DFT results

In0.125Ga0.875N/Al0.375Ga0.625N heterojunction grown on GaN(0001) by HSE06 with spin–orbit coupling (remark: this method failed a lab check: barrier for holes) => valence band discontinuity ΔEv (positive if higher in the first layer) 0.374 eV
Al0.875Ga0.125N/AlN on Al0.375Ga0.625N(10−10) by HSE06 with spin–orbit coupling (remark: this method failed a lab check: barrier for holes) => valence band discontinuity ΔEv (positive if higher in the first layer) 0.142 eV
AgNbO3/NaTa0.5Sb0.5O3 heterojunction grown on Ba0.5Pb0.5TiO3(001) by a dielectric-dependent hybrid with spin–orbit coupling => valence band discontinuity ΔEv (positive if higher in the first layer) 1.23 eV, theoretical energy gap of the first layer 2.27 eV, theoretical energy gap of the second layer 4.85 eV
PbTiO3/CaSnO3 on LSAT(001) by a dielectric-dependent hybrid with spin–orbit coupling => valence band discontinuity ΔEv (positive if higher in the first layer) 2.02 eV, theoretical energy gap of the first layer 2.30 eV, theoretical energy gap of the second layer 5.33 eV
NaSbO3/AgSbO3 on SrTiO3(001) by a dielectric-dependent hybrid with spin–orbit coupling => valence band discontinuity ΔEv (positive if higher in the first layer) -1.40 eV, theoretical energy gap of the first layer 3.31 eV, theoretical energy gap of the second layer 0.999 eV
Zn0.9375Mg0.0625Se/AlAs heterojunction grown on GaAs(110) by HSE06 with spin–orbit coupling => valence band discontinuity ΔEv (positive if higher in the first layer) -0.588 eV, theoretical energy gap of the first layer 2.37 eV, theoretical energy gap of the second layer 1.97 eV
La0.5Bi0.5ScO3/PbTiO3 heterojunction grown on GdScO3(001) by a dielectric-dependent hybrid with spin–orbit coupling => valence band discontinuity ΔEv (positive if higher in the first layer) -0.208 eV, theoretical energy gap of the first layer 3.79 eV, theoretical energy gap of the second layer 2.42 eV
KTaO3/NaSbO3 heterojunction grown on SrTiO3(001) by a dielectric-dependent hybrid with spin–orbit coupling => valence band discontinuity ΔEv (positive if higher in the first layer) 0.514 eV, theoretical energy gap of the first layer 3.85 eV, theoretical energy gap of the second layer 3.31 eV
Al0.4375Ga0.5625N/Al0.6875Ga0.3125N heterojunction grown on AlN(0001) by HSE06 with spin–orbit coupling (remark: this method failed a lab check: barrier for holes) => valence band discontinuity ΔEv (positive if higher in the first layer) 0.186 eV
PbTiO3/NaTa0.5Sb0.5O3 on CaTiO3(001) by a dielectric-dependent hybrid with spin–orbit coupling => valence band discontinuity ΔEv (positive if higher in the first layer) 2.17 eV, theoretical energy gap of the first layer 2.16 eV, theoretical energy gap of the second layer 5.56 eV
MgSe/AlAs on In0.3125Ga0.6875As(110) by HSE06 with spin–orbit coupling => valence band discontinuity ΔEv (positive if higher in the first layer) -1.55 eV, theoretical energy gap of the first layer 3.50 eV, theoretical energy gap of the second layer 1.90 eV
GaN/In0.1875Al0.375Ga0.4375N heterojunction grown on GaN(0001) by HSE06 with spin–orbit coupling (remark: this method failed a lab check: barrier for holes) => valence band discontinuity ΔEv (positive if higher in the first layer) 0.0546 eV
Al0.625Ga0.375N/AlN heterojunction grown on Al0.625Ga0.375N(0001) by HSE06 with spin–orbit coupling (remark: this method failed a lab check: barrier for holes) => valence band discontinuity ΔEv (positive if higher in the first layer) 0.194 eV
In0.125Ga0.875N/GaN heterojunction grown on In0.125Ga0.875N(0001) by HSE06 with spin–orbit coupling (remark: this method failed a lab check: barrier for holes) => valence band discontinuity ΔEv (positive if higher in the first layer) 0.0599 eV
ZnS0.5Te0.5/In0.1875Al0.8125P heterojunction grown on GaAs0.71P0.29(110) by HSE06 with spin–orbit coupling => valence band discontinuity ΔEv (positive if higher in the first layer) 0.446 eV, theoretical energy gap of the first layer 2.21 eV, theoretical energy gap of the second layer 2.21 eV
β-Ga2O3/β-Al0.5In0.5GaO3 heterojunction grown on β-Ga2O3(010) by a dielectric-dependent hybrid with spin–orbit coupling (remark: this method failed a lab check: barrier for holes) => valence band discontinuity ΔEv (positive if higher in the first layer) -0.241 eV